## Ca2Ru7B8 [P42/m]
r2SCAN results
calculated E_gap: 0.00 eV

## Ac2Ir5B4 [Fmmm]
r2SCAN results
average Ac Bader charge: 1.73 e
average Ir Bader charge: -0.67 e
average B Bader charge: -0.03 e

## PtCu2Ga2 [C2/m]
r2SCAN results
total DOS at the Fermi energy calculated with SOC: 0.26 per eV per atom

## Sc4Ir2PdGa [R-3m]
r2SCAN results
ε2 at 3 eV excluding the intraband (Drude) term: 8.2
ε2 at 5 eV excluding the intraband (Drude) term: 14

## Cu2FeSiSe4 [I-42m]
r2SCAN results
distance between the nearest silicon and selenium atoms: 2.31 Å
distance between the nearest copper and selenium atoms: 2.40 Å
distance between the nearest iron and selenium atoms: 2.46 Å

## Ca8SnGe2 [C2/m]
r2SCAN results
volume per atom: 31.6 Å³ per atom

## Tl3O(OH) [C2/m]
r2SCAN+rVV10 shifted to the HSE06 gap results
RI (long-wavelength limit): 2.67
electronic contribution to the dielectric constant: 7.14
refractive index n (λ = 589 nm): 2.95
Δn(λ → ∞): 0.095
birefringence at 589 nm: 0.498
optical absorption edge at 1 μm⁻¹ (direct transitions only): 1.49 eV

## Sm2Ru5Ga9 [I4/mmm]
r2SCAN results
number of 5d electrons per samarium atom in filled states: 2.4
EF-referenced center of mass of the occupied Sm 5d partial DOS: -3.04 eV
number of 4d electrons per ruthenium atom in filled states: 7.4
EF-referenced center of mass of the occupied Ru 4d partial DOS: -2.48 eV
number of 4s electrons per gallium atom in filled states: 1.0
EF-referenced center of mass of the occupied Ga 4s partial DOS: -7.31 eV